Computed values

ordered PbAl1.5Ga0.5O4 in No. 1; DFT (LDA); volume per atom: 13.8 Å3/atom
ordered Zr0.75Hf0.25O2 in No. 38, neutral Li interstitial (Li_i), 24-atom cell, from the pure elements; PW91 (remark: doubtful: it includes the strain energy of another functional's geometry); formation energy E_f: 1.77 eV
(100) AsMnW surface in No. 129, 3.8 Å film; DFT-PBE (remark: doubtful); workfunction: 4.57 eV
(11-20) ordered Cd0.5Hg0.5S surface in No. 156, 6.3 Å film; DFT-r2SCAN; valence band maximum below the vacuum level: 6.19 eV